Crystal	Symmetry	Theory	Result
Tl2BaSiS4	I-42m	GGA-PBE	net spin moment 0.0 μB/atom
BaNdCuS3	Cmcm	GGA-PBE	E_form -1.7 eV per atom